Q: What does hybrid DFT (HSE06) give for Ga on Al's site next to O on N's site in wurtzite AlN (space group P63mc) (charge 0, spin 1/2, about Cs symmetry, nucleus: N with 4 Al at 1.89 to 1.90 Å, 3.6 Å from the atom with the most spin, mean of 2 alike) (remark: this charge is never the stable one)?
A: The ¹⁴N HFC principal value Aii (lowest in magnitude) is 6.11 MHz, the ¹⁴N HFC principal value Aii (second largest in magnitude) is 6.17 MHz, the largest-magnitude principal value of the ¹⁴N hyperfine tensor is 7.54 MHz and the core contribution to A_iso(¹⁴N) is -0.22 MHz.